DFT results

Within DFT-r2SCAN, an In atom (bonded to 6 O; 3.40 Å from the defect) at interstitial H (charge +1; as a hydroxyl; nearest metals In at 2.5 Å, Ga at 2.6 Å, In at 2.6 Å, Ga at 2.8 Å and In at 2.8 Å) in amorphous In-Ga oxide (In:Ga = 2:1) (remark: not checked against measurements; a learned potential made the glass; without the cell's charged background, about 0.2 eV higher per unit of positive charge; with the core hole its sign may differ) is found to have an In 1s XPS binding energy shift (initial-state approximation) referenced to the mean of all In sites in the defect-free film of -0.03 eV and an initial-state ΔBE(In 1s) vs. the same atom without the defect of 0.06 eV. Within DFT-r2SCAN, an In atom (with a share of the trapped electrons; neighbours O at 2.20, 2.26, 2.28 and 2.36 Å; nearest metal In at 2.95 Å; 1.86 Å from the defect) at an O vacancy holding one H (charge -1; as H on metal; the missing O was bonded to 1 In, 1 Ga and 1 Zn; nearest metals In at 1.9 Å, Ga at 2.0 Å, Zn at 2.4 Å, In at 2.5 Å and Ga at 3.0 Å) in amorphous indium gallium zinc oxide with an atomic ratio of In:Ga:Zn = 3:2:1 (remark: not checked against measurements; a learned potential made the glass; it may ionize in a larger cell; metals trap two of the electrons, and in HSE06 such forms are almost never as stable as charge +1; includes a lasting rearrangement of the glass; without the cell's charged background, about 0.2 eV higher per unit of positive charge; with the core hole its sign may differ) is found to have an In 1s XPS binding energy shift (initial-state approximation) referenced to the mean of all In sites in the defect-free film of 0.21 eV and an initial-state ΔBE(In 1s) vs. the same atom without the defect of -0.05 eV. An In atom (bonded to 4 O; to 5 O without the defect; 2.69 Å from the defect) at an O vacancy (charge +2; the missing O was bonded to 4 In; nearest metals In at 2.2 Å, In at 2.4 Å, In at 2.5 Å, In at 2.7 Å and In at 3.6 Å) in amorphous indium gallium zinc oxide with an atomic ratio of In:Ga:Zn = 4:1:1 was studied in DFT-r2SCAN (remark: not checked against measurements; a learned potential made the glass; without the cell's charged background, about 0.2 eV higher per unit of positive charge; with the core hole its sign may differ), where its In 1s XPS binding energy shift (initial-state approximation) referenced to the mean of all In sites in the defect-free film equals 0.51 eV and its initial-state ΔBE(In 1s) vs. the same atom without the defect equals 0.46 eV. An In atom (bonded to 6 O; 2.67 Å from the defect) at interstitial H (charge +1; as a hydroxyl; nearest metals Zn at 2.4 Å, Ga at 2.5 Å, In at 2.7 Å, In at 2.7 Å and In at 3.0 Å) in amorphous indium gallium zinc oxide with an atomic ratio of In:Ga:Zn = 5:1:6 was studied in DFT-r2SCAN (remark: not checked against measurements; a learned potential made the glass; includes a lasting rearrangement of the glass; without the cell's charged background, about 0.2 eV higher per unit of positive charge; with the core hole its sign may differ), where its In 1s XPS binding energy shift (initial-state approximation) referenced to the mean of all In sites in the defect-free film equals 0.07 eV and its initial-state ΔBE(In 1s) vs. the same atom without the defect equals -0.09 eV. Within DFT-r2SCAN, an In atom (bonded to 5 O and 1 H; to 5 O without the defect; 2.18 Å from the defect) at an O vacancy holding two H (charge 0; as two H on metals; the missing O was bonded to 3 In; nearest metals In at 2.0 Å, In at 2.1 Å, In at 2.2 Å, In at 3.3 Å and Zn at 3.3 Å) in amorphous In-Zn oxide (In:Zn = 5:1) (remark: not checked against measurements; a learned potential made the glass; with the core hole its sign may differ) is found to have an In 1s XPS binding energy shift (initial-state approximation) referenced to the mean of all In sites in the defect-free film of 0.80 eV and an initial-state ΔBE(In 1s) vs. the same atom without the defect of 0.58 eV. An In atom (with a share of the trapped electrons; neighbours O at 2.06, 2.11 and 2.18 Å; nearest metal Ga at 2.63 Å; 1.62 Å from the defect) at an O vacancy (charge 0; the missing O was bonded to 1 In, 1 Ga and 2 Zn; nearest metals In at 1.6 Å, Ga at 1.9 Å, Zn at 2.1 Å, Zn at 2.1 Å and Zn at 3.5 Å) in amorphous indium gallium zinc oxide with an atomic ratio of In:Ga:Zn = 1:3:6 was studied in DFT-r2SCAN (remark: not checked against measurements; a learned potential made the glass; with the core hole its sign may differ), where its In 1s XPS binding energy shift (initial-state approximation) referenced to the mean of all In sites in the defect-free film equals 0.61 eV and its initial-state ΔBE(In 1s) vs. the same atom without the defect equals 0.58 eV. An In atom (bonded to 6 O; to 5 O without the defect; 3.64 Å from the defect) at interstitial H (charge -1; as H on metal; nearest metals Ga at 1.7 Å, In at 1.9 Å, Ga at 3.0 Å, Ga at 3.3 Å and In at 3.3 Å) in indium gallium oxide (amorphous, 1 In per 2 Ga) was studied in DFT-r2SCAN (remark: not checked against measurements; a learned potential made the glass; usually not the lowest form at this charge; without the cell's charged background, about 0.2 eV higher per unit of positive charge; with the core hole its sign may differ), where its In 1s XPS binding energy shift (initial-state approximation) referenced to the mean of all In sites in the defect-free film equals -0.05 eV and its initial-state ΔBE(In 1s) vs. the same atom without the defect equals -0.34 eV. An In atom (bonded to 6 O; 3.66 Å from the defect) at an O vacancy holding one H (charge -1; as H on metal; the missing O was bonded to 2 In, 1 Ga and 1 Zn; nearest metals In at 1.7 Å, Zn at 2.2 Å, Ga at 2.3 Å, In at 3.1 Å and Ga at 3.4 Å) in amorphous indium gallium zinc oxide with an atomic ratio of In:Ga:Zn = 2:3:1 was studied in DFT-r2SCAN (remark: not checked against measurements; a learned potential made the glass; it may ionize in a larger cell; metals trap two of the electrons, and in HSE06 such forms are almost never as stable as charge +1; without the cell's charged background, about 0.2 eV higher per unit of positive charge; with the core hole its sign may differ), where its In 1s XPS binding energy shift (initial-state approximation) referenced to the mean of all In sites in the defect-free film equals -0.36 eV and its initial-state ΔBE(In 1s) vs. the same atom without the defect equals 0.11 eV. Within DFT-r2SCAN, an In atom (bonded to 5 O; 3.48 Å from the defect) at interstitial H (charge -1; as a hydroxyl; nearest metals Ga at 2.6 Å, Ga at 2.7 Å, In at 2.9 Å, Ga at 3.0 Å and Ga at 3.4 Å) in amorphous InGaZnO₄ (remark: not checked against measurements; a learned potential made the glass; metals trap two of the electrons, and in HSE06 such forms are almost never as stable as charge +1; includes a lasting rearrangement of the glass; without the cell's charged background, about 0.2 eV higher per unit of positive charge; with the core hole its sign may differ) is found to have an In 1s XPS binding energy shift (initial-state approximation) referenced to the mean of all In sites in the defect-free film of 0.17 eV and an initial-state ΔBE(In 1s) vs. the same atom without the defect of 0.04 eV. Within DFT-r2SCAN, an In atom (bonded to 5 O; to 6 O without the defect; 2.58 Å from the defect) at interstitial H (charge -1; as a hydroxyl; nearest metals Zn at 2.4 Å, In at 2.6 Å, Ga at 2.6 Å, In at 2.7 Å and In at 2.9 Å) in amorphous indium gallium zinc oxide with an atomic ratio of In:Ga:Zn = 3:1:1 (remark: not checked against measurements; a learned potential made the glass; metals trap two of the electrons, and in HSE06 such forms are almost never as stable as charge +1; includes a lasting rearrangement of the glass; without the cell's charged background, about 0.2 eV higher per unit of positive charge; with the core hole its sign may differ) is found to have an In 1s XPS binding energy shift (initial-state approximation) referenced to the mean of all In sites in the defect-free film of 0.45 eV and an initial-state ΔBE(In 1s) vs. the same atom without the defect of 0.31 eV. Within DFT-r2SCAN, an In atom (bonded to 5 O and 1 H; to 6 O without the defect; 2.01 Å from the defect) at an O vacancy holding one H (charge -1; as H on metal; the missing O was bonded to 2 In and 2 Ga; nearest metals Ga at 1.9 Å, In at 2.1 Å, In at 2.2 Å, Ga at 2.3 Å and Ga at 3.6 Å) in indium gallium oxide (amorphous, 1 In per 1 Ga) (remark: not checked against measurements; a learned potential made the glass; metals trap two of the electrons, and in HSE06 such forms are almost never as stable as charge +1; without the cell's charged background, about 0.2 eV higher per unit of positive charge; with the core hole its sign may differ) is found to have an In 1s XPS binding energy shift (initial-state approximation) referenced to the mean of all In sites in the defect-free film of -0.27 eV and an initial-state ΔBE(In 1s) vs. the same atom without the defect of 0.26 eV. Within DFT-r2SCAN, an In atom (bonded to 5 O; 2.57 Å from the defect) at an O vacancy (charge +2; the missing O was bonded to 3 In; nearest metals In at 2.5 Å, In at 2.6 Å, In at 2.9 Å, Ga at 3.1 Å and In at 3.2 Å) in indium gallium oxide (amorphous, 3 In per 1 Ga) (remark: not checked against measurements; a learned potential made the glass; includes a lasting rearrangement of the glass; without the cell's charged background, about 0.2 eV higher per unit of positive charge; with the core hole its sign may differ) is found to have an In 1s XPS binding energy shift (initial-state approximation) referenced to the mean of all In sites in the defect-free film of 0.33 eV and an initial-state ΔBE(In 1s) vs. the same atom without the defect of 0.05 eV. Within DFT-r2SCAN, an In atom (bonded to 5 O; 2.94 Å from the defect) at interstitial H (charge -1; as a hydroxyl; nearest metals In at 2.6 Å, In at 2.7 Å, In at 2.7 Å, In at 2.9 Å and In at 2.9 Å) in amorphous In₂O₃ (remark: not checked against measurements; a learned potential made the glass; metals trap two of the electrons, and in HSE06 such forms are almost never as stable as charge +1; includes a lasting rearrangement of the glass; without the cell's charged background, about 0.2 eV higher per unit of positive charge; with the core hole its sign may differ) is found to have an In 1s XPS binding energy shift (initial-state approximation) referenced to the mean of all In sites in the defect-free film of 0.06 eV and an initial-state ΔBE(In 1s) vs. the same atom without the defect of -0.02 eV. Within DFT-r2SCAN, an In atom (neighbours O at 2.07, 2.10, 2.11, 2.13 and 2.24 Å; nearest metal In at 3.07 Å) in indium zinc oxide (amorphous, 1 In per 1 Zn) (quenched structure 6, no defects) (remark: not checked against measurements; a learned potential made the glass) is found to have an In 1s XPS binding energy shift (initial-state approximation) referenced to the mean of all In sites in the defect-free film of -0.24 eV. Within DFT-r2SCAN, an In atom (bonded to 5 O; to 6 O without the defect; 2.30 Å from the defect) at an O vacancy (charge 0; the missing O was bonded to 2 In and 2 Zn; nearest metals In at 1.6 Å, Zn at 1.8 Å, In at 2.3 Å, Zn at 2.5 Å and Zn at 3.4 Å) in amorphous indium gallium zinc oxide with an atomic ratio of In:Ga:Zn = 2:1:3 (remark: not checked against measurements; a learned potential made the glass; with the core hole its sign may differ) is found to have an In 1s XPS binding energy shift (initial-state approximation) referenced to the mean of all In sites in the defect-free film of 0.37 eV and an initial-state ΔBE(In 1s) vs. the same atom without the defect of 0.40 eV. Within DFT-r2SCAN, an In atom (with a share of the trapped electrons; neighbours O at 2.11, 2.16, 2.24 and 2.26 Å; nearest metal In at 2.98 Å; 3.97 Å from the defect) at interstitial H (charge -1; as a hydroxyl; nearest metals Zn at 2.7 Å, In at 2.7 Å, Zn at 2.8 Å, Zn at 3.1 Å and Zn at 3.1 Å) in indium zinc oxide (amorphous, 1 In per 2 Zn) (remark: not checked against measurements; a learned potential made the glass; it may ionize in a larger cell; metals trap two of the electrons, and in HSE06 such forms are almost never as stable as charge +1; includes a lasting rearrangement of the glass; without the cell's charged background, about 0.2 eV higher per unit of positive charge; with the core hole its sign may differ) is found to have an In 1s XPS binding energy shift (initial-state approximation) referenced to the mean of all In sites in the defect-free film of 0.12 eV and an initial-state ΔBE(In 1s) vs. the same atom without the defect of 0.16 eV.